First-principles data

rev-vdW-DF2 with HSE06 band edges run on cubic yttrium oxide (space group Ia-3), argon interstitial, atoms exchanged with reservoirs of the pure elements (remark: a lower state may be missing; not checked against measurements) finished: defect formation energy E^f for a mid-gap Fermi level = 3.97 eV, energetically most favorable charge state, Fermi level halfway between VBM and CBM = 0.00 e
HSE06 on r²SCAN geometries run on amorphous indium gallium zinc oxide with an atomic ratio of In:Ga:Zn = 3:1:2, O atom (neighbours Zn at 1.99 Å (which has 4 O), In at 2.12 Å (4 O), In at 2.13 Å (6 O), In at 2.45 Å (6 O); 3.62 Å from the defect) at an O vacancy holding one H (charge 0; as H on metal; the missing O was bonded to 3 In and 1 Ga; nearest metals In at 2.0 Å, Ga at 2.1 Å, In at 2.2 Å, In at 2.3 Å and Zn at 3.2 Å) (remark: a learned potential made the glass; it may ionize in a larger cell; this form is never the stable one in HSE06) finished: atomic s spin population ρ_s in the PAW sphere = 0.008 electrons, p spin population ρ_p inside the atom's PAW sphere = 0.084 electrons
scalar-relativistic Hartree-Fock run on an isolated pair of neutral Tc and I atoms, lowest electronic state found, spin-unrestricted (remark: unlike r2SCAN's) finished: net number of unpaired electrons at 1.3 Å = 4, net number of unpaired electrons at 1.4 Å = 4, net number of unpaired electrons at 1.5 Å = 4, net number of unpaired electrons at 1.6 Å = 4, net number of unpaired electrons at 2.2 Å = 6
LAK on r²SCAN geometries run on amorphous indium gallium zinc oxide with an atomic ratio of In:Ga:Zn = 5:1:6, O atom (of a hydroxyl; neighbours Zn at 2.05 Å (which has 4 O), In at 2.37 Å (5 O), In at 2.41 Å (6 O); H at 0.970 Å; 0.97 Å from the defect) at interstitial H (charge -1; as a hydroxyl; nearest metals Zn at 2.4 Å, Zn at 2.5 Å, In at 2.6 Å, In at 2.6 Å and In at 3.1 Å) (remark: such values missed their lab check; a learned potential made the glass; it may ionize in a larger cell; metals trap two of the electrons, and in HSE06 such forms are almost never as stable as charge +1; includes a lasting rearrangement of the glass) finished: electric quadrupole coupling constant C_Q of the O-17 nucleus = -6.75 MHz, quadrupolar asymmetry parameter η_Q = 0.38